Formula & Space group & Case & Functional & Result \\
\hline
VWFe$_{2}$ & P4/mmm & (110) face, film thickness 7.8 Å & DFT (PBEsol) & mean distance to the nearest neighbour 2.392 Å; distance between the film's outermost nuclei 6.143 Å; shortest distance between two atoms 2.281 Å \\
KCaSbI$_{6}$ & P312 & (11-20) face, film thickness 3.9 Å & hybrid DFT (HSE06) & mean distance to the nearest neighbour 2.962 Å; distance between the film's outermost nuclei 3.672 Å; shortest distance between two atoms 2.820 Å \\
Hf$_{3}$TaSe$_{8}$ & P2/m & 2D form, 2L & r²SCAN+D3(BJ) & mean distance to the nearest neighbour 2.633 Å; height between the outermost atoms 9.417 Å; mean spacing of the layers 6.230 Å \\
Ti3Cu2 & I4/mmm & (101) surface, 12.0 Å film & DFT (r2SCAN) & mean distance to the nearest neighbour 2.588 Å; distance between the film's outermost nuclei 11.11 Å; shortest distance between two atoms 2.497 Å \\
YAu$_{2}$In & - & (11-20) slab, ≈9-Å-thick layer with the outermost Au substituted by Cu, indices in the ordered crystal's lattice basis & DFT (PBEsol) & mean distance to the nearest neighbour 2.755 Å; height between the outermost atoms 7.469 Å; distance from a replaced site to the nearest atom of the rest of the film 2.662 Å \\
GaAl$_{3}$As$_{2}$Sb$_{2}$ & P3m1 & (11-20) face, film thickness 4.2 Å & hybrid DFT (HSE06) & mean distance to the nearest neighbour 2.455 Å; distance between the film's outermost nuclei 2.888 Å; shortest distance between two atoms 2.397 Å \\
BaCaGe & Pnma & (100) surface, 17.0 Å film & DFT (r2SCAN) & mean distance to the nearest neighbour 3.128 Å; distance between the film's outermost nuclei 16.07 Å; shortest distance between two atoms 2.877 Å \\
CsAgS3 & C2/c & (100) surface, 11.2 Å film & DFT (r2SCAN) & mean distance to the nearest neighbour 2.429 Å; distance between the film's outermost nuclei 10.39 Å; shortest distance between two atoms 2.006 Å \\
Fe$_{3}$Pt & P6$_{3}$/mmc & (0001) face, film thickness 19.2 Å & DFT (PBEsol) & mean distance to the nearest neighbour 2.558 Å; distance between the film's outermost nuclei 17.01 Å; shortest distance between two atoms 2.510 Å \\
Be$_{2}$ZnSe$_{3}$ & Cc & (010) face, film thickness 16.9 Å & hybrid DFT (HSE06) & mean distance to the nearest neighbour 2.242 Å; distance between the film's outermost nuclei 15.32 Å; shortest distance between two atoms 2.138 Å \\
η-AuSn$_{4}$ & Ccce & (010) face, film thickness 11.7 Å & DFT (r2SCAN) & mean distance to the nearest neighbour 2.852 Å; distance between the film's outermost nuclei 8.821 Å; shortest distance between two atoms 2.808 Å \\
NbW2S5Te & Cm & sheet, 2 layers & r²SCAN+D3(BJ) & mean distance to the nearest neighbour 2.445 Å; height between the outermost atoms 9.871 Å; mean spacing of the layers 6.339 Å \\